{"formula": "amorphous InGaZnO4 of low density (5.53 g/cm³)", "case": "10 non-hydroxyl O atoms (those within 4 Å of the defect) at interstitial H (charge -1; as a hydroxyl; nearest metals Zn at 2.5 Å, Zn at 2.5 Å, In at 2.6 Å, Ga at 2.7 Å and Ga at 2.9 Å)", "xc": "r²SCAN", "remark": "not checked against measurements; a learned potential made the glass; metals trap two of the electrons, and in HSE06 such forms are almost never as stable as charge +1; without the cell's charged background, about 0.2 eV higher per unit of positive charge", "mean initial-state O 1s binding-energy shift (relative to the same atoms without the defect) [eV]": -0.06}
{"formula": "a-InGaZnO (In:Ga:Zn = 2:1:1)", "case": "15 O atoms (those within 4 Å of the defect) at an O vacancy holding two H (charge 0; as two H on metals; the missing O was bonded to 1 In, 1 Ga and 1 Zn; nearest metals Zn at 1.5 Å, Ga at 2.0 Å, In at 2.2 Å, Ga at 2.8 Å and Zn at 3.7 Å)", "xc": "r²SCAN", "remark": "not checked against measurements; a learned potential made the glass", "mean initial-state O 1s binding-energy shift (relative to the same atoms without the defect) [eV]": -0.07}
{"formula": "a-InGaZnO (In:Ga:Zn = 4:2:3)", "case": "11 non-hydroxyl O atoms (those within 4 Å of the defect) at interstitial H (charge -1; as a hydroxyl; nearest metals Zn at 2.4 Å, Ga at 2.5 Å, Zn at 3.0 Å, In at 3.2 Å and Ga at 3.3 Å)", "xc": "r²SCAN", "remark": "not checked against measurements; a learned potential made the glass; it may ionize in a larger cell; metals trap two of the electrons, and in HSE06 such forms are almost never as stable as charge +1; includes a lasting rearrangement of the glass; without the cell's charged background, about 0.2 eV higher per unit of positive charge", "mean initial-state O 1s binding-energy shift (relative to the same atoms without the defect) [eV]": -0.14}
{"formula": "a-InGaZnO (In:Ga:Zn = 1:1:2)", "case": "90 O atoms, defect-free, quenched sample 2", "xc": "r²SCAN", "remark": "not checked against measurements; a learned potential made the glass", "mean initial-state O 1s binding-energy shift (of the 8 bonded to 2 Ga and 1 Zn, relative to the mean of all) [eV]": 0.10, "mean initial-state O 1s binding-energy shift (of the 8 bonded to 1 Ga and 2 Zn, relative to the mean of all) [eV]": -0.05, "mean initial-state O 1s binding-energy shift (of the 4 bonded to 1 Ga and 3 Zn, relative to the mean of all) [eV]": 0.15, "mean initial-state O 1s binding-energy shift (of the 5 bonded to 2 In and 1 Ga, relative to the mean of all) [eV]": -0.08, "mean initial-state O 1s binding-energy shift (of the 4 bonded to 2 In, 1 Ga and 1 Zn, relative to the mean of all) [eV]": 0.12, "mean initial-state O 1s binding-energy shift (of the 3 bonded to 2 In and 1 Zn, relative to the mean of all) [eV]": -0.55}
{"formula": "amorphous In-Ga-Zn oxide (In:Ga:Zn = 1:3:2)", "case": "96 O atoms, defect-free, quenched sample 7", "xc": "r²SCAN", "remark": "not checked against measurements; a learned potential made the glass", "mean initial-state O 1s binding-energy shift (of the 12 bonded to 1 In, 1 Ga and 1 Zn, relative to the mean of all) [eV]": -0.33, "mean initial-state O 1s binding-energy shift (of the 8 bonded to 1 In, 1 Ga and 2 Zn, relative to the mean of all) [eV]": 0.26}
{"formula": "a-InGaZnO (In:Ga:Zn = 1:3:6)", "case": "12 O atoms (those within 4 Å of the defect) at an O vacancy holding one H (charge +1; as H on metal; the missing O was bonded to 1 In, 2 Ga and 1 Zn; nearest metals Ga at 1.8 Å, Zn at 1.9 Å, In at 2.6 Å, Ga at 2.9 Å and Ga at 3.3 Å)", "xc": "r²SCAN", "remark": "not checked against measurements; a learned potential made the glass; includes a lasting rearrangement of the glass; without the cell's charged background, about 0.2 eV higher per unit of positive charge", "mean initial-state O 1s binding-energy shift (relative to the same atoms without the defect) [eV]": -0.07}
{"formula": "amorphous Ga-Zn mixed oxide with a molar Ga-to-Zn ratio of 1:5", "case": "78 O atoms, defect-free, quenched sample 2", "xc": "r²SCAN", "remark": "not checked against measurements; a learned potential made the glass", "mean initial-state O 1s binding-energy shift (of the 18 bonded to 1 Ga and 2 Zn, relative to the mean of all) [eV]": -0.29, "mean initial-state O 1s binding-energy shift (of the 22 bonded to 1 Ga and 3 Zn, relative to the mean of all) [eV]": 0.32, "mean initial-state O 1s binding-energy shift (of the 3 bonded to 3 Zn, relative to the mean of all) [eV]": -0.83, "mean initial-state O 1s binding-energy shift (of the 30 bonded to 4 Zn, relative to the mean of all) [eV]": -0.02}
{"formula": "a-InGaZnO (In:Ga:Zn = 4:1:1)", "case": "12 O atoms (those within 4 Å of the defect) at an O vacancy holding one H (charge -1; as H on metal; the missing O was bonded to 3 In and 1 Zn; nearest metals Zn at 1.6 Å, In at 2.1 Å, In at 2.2 Å, In at 3.6 Å and In at 3.7 Å)", "xc": "r²SCAN", "remark": "not checked against measurements; a learned potential made the glass; it may ionize in a larger cell; metals trap two of the electrons, and in HSE06 such forms are almost never as stable as charge +1; includes a lasting rearrangement of the glass; without the cell's charged background, about 0.2 eV higher per unit of positive charge", "mean initial-state O 1s binding-energy shift (relative to the same atoms without the defect) [eV]": -0.03}
{"formula": "Al-doped HfO2/SiO2 bilayer on the Si(001) substrate", "case": "model's 4 O atoms bonded to one Hf and one Si in the amorphous SiO2 on the channel's lower face in a stack", "xc": "PBEsol on HSE06 geometries", "remark": "atoms' shifts narrowly missed their lab check; one small model of the interface; includes this model's interface dipole", "mean initial-state O 1s binding-energy shift (relative to the mean line inside the amorphous SiO2 on the channel's upper face) [eV]": -0.27, "lowest initial-state O 1s binding-energy shift (relative to the mean line inside the amorphous SiO2 on the channel's upper face) [eV]": -0.41, "highest initial-state O 1s binding-energy shift (relative to the mean line inside the amorphous SiO2 on the channel's upper face) [eV]": -0.13}
{"formula": "a-InGaZnO (In:Ga:Zn = 3:1:2)", "case": "15 O atoms (those within 4 Å of the defect) at an O vacancy holding one H (charge -1; as H on metal; the missing O was bonded to 4 In; nearest metals In at 1.9 Å, In at 2.0 Å, In at 2.3 Å, In at 2.3 Å and Ga at 3.5 Å)", "xc": "r²SCAN", "remark": "not checked against measurements; a learned potential made the glass; metals trap two of the electrons, and in HSE06 such forms are almost never as stable as charge +1; without the cell's charged background, about 0.2 eV higher per unit of positive charge", "mean initial-state O 1s binding-energy shift (relative to the same atoms without the defect) [eV]": -0.14}
{"formula": "SiO2 film on the Si(110) substrate", "case": "model's 72 O atoms bonded to two Si in the amorphous SiO2 in a stack", "xc": "PBEsol on HSE06 geometries", "remark": "atoms' shifts narrowly missed their lab check; one small model of the interface", "mean initial-state O 1s binding-energy shift (relative to the mean line inside the amorphous SiO2) [eV]": 0.01, "lowest initial-state O 1s binding-energy shift (relative to the mean line inside the amorphous SiO2) [eV]": -0.23, "highest initial-state O 1s binding-energy shift (relative to the mean line inside the amorphous SiO2) [eV]": 0.21}
{"formula": "amorphous In-Zn oxide (In:Zn = 2:1)", "case": "10 non-hydroxyl O atoms (those within 4 Å of the defect) at interstitial H (charge -1; as a hydroxyl; nearest metals In at 2.5 Å, Zn at 2.6 Å, In at 2.7 Å, In at 2.9 Å and In at 2.9 Å)", "xc": "r²SCAN", "remark": "not checked against measurements; a learned potential made the glass; it may ionize in a larger cell; metals trap two of the electrons, and in HSE06 such forms are almost never as stable as charge +1; includes a lasting rearrangement of the glass; without the cell's charged background, about 0.2 eV higher per unit of positive charge", "mean initial-state O 1s binding-energy shift (relative to the same atoms without the defect) [eV]": -0.18}